Computed values

| Crystal | Space group | System | Method | Result |
|---|---|---|---|---|
| lithium niobite (LiNbO$_2$) | - | temperature: 300, grain: 20 | Boltzmann equation in PET-MAD, on a structure that the potential relaxed and DFT didn't | orientationally averaged κ$_{ph}$ at room temperature from the BTE with MLIP force constants 12.91 W/mK; MLIP-BTE lattice thermal conductivity κ$_L$ in the best-conducting direction at room temperature 17.11 W/mK; LTC in the most thermally resistive direction at room temperature from the phonon Boltzmann equation with MLIP force constants 4.52 W/mK; anisotropy factor κ$_{lat}$(max)/κ$_{lat}$(min) at room temperature from the BTE with MLIP force constants 3.79; directionally averaged lattice thermal conductivity κ$_L$ of the isotopically pure crystal at room temperature from the phonon BTE with an ML potential 12.99 W/mK; average phonon linewidth-to-frequency ratio at room temperature from the Boltzmann transport equation with a machine-learned interatomic potential 2.4 % |
| Na$_2$Nb$_2$TeS$_3$ | No. 160 | - | r2SCAN | magnetic moment 0.00 μB/atom |
| LuGaF6 | R-3 | gap: HSE06, wavelength: 589, thickness: 500 | an independent-particle absorption spectrum (r²SCAN, shifted to HSE06's gap) | Abbe coefficient 112.1 |
| Bi$_4$GaB$_{11}$S$_{24}$ | No. 1 | - | r²SCAN+rVV10 | theoretical bandgap energy 2.42 eV |